The (110) face of Ni2Cu3 intermetallic in I4/mmm (5.3 Å thick film) was studied in PBE, where its workfunction equals 4.7 eV.
Within PBEsol, Au5InSn6 intermetallic in C2/m is found to have an electronic DOS in a window of about ±0.4 eV centered on the Fermi energy of 0.400 states/eV per atom.
When undoped HfO2 (monoclinic, P21/c) is measured, the band gap is 5.7 eV. La substituting for Hf in monoclinic hafnium(IV) oxide in P21/c (substitution level 1/8) was studied in PBE, where its computed max. energy gap near EF equals 4.189 eV and its computed energy gap between occupied and unoccupied states equals 0.000 eV.
N substituting for O (site 2 of 2) in Ge1 Mg2 O6 Ti1 in R3 (substitution level 1/24) was studied in r2SCAN+D3(BJ)-ATM, where its total spin magnetic moment of the cell equals 1 μ_B and its largest on-site spin moment equals 0.612 μ_B.
C14 Be2V in P63/mmc was studied in PBEsol, where its volume per atom equals 9 Å³ per atom.
Within LDA, a (010)-oriented Ge1 Si1 Ta1 surface in Fdd2 (8.7 Å thick film) is found to have an average nearest-neighbor distance of 2.571 Å, a film thickness t from the outermost nuclear positions of 6.992 Å and a closest atom–atom distance of 2.499 Å.
A neutral Pb-site vacancy (next to 3 S and 3 Se) in Pb3 S2 Se1 in P-3m1 (relative to the pure elements, supercell of 24 atoms) was studied in MACE-MPA-0 (machine-learned potential), where its formation energy E_f equals 1.8 eV.
Cd1 S2 Se1 Zn2 in Imm2 was studied in PET-OMAD-S (machine-learned potential), where its volume per atom equals 22 Å³ per atom.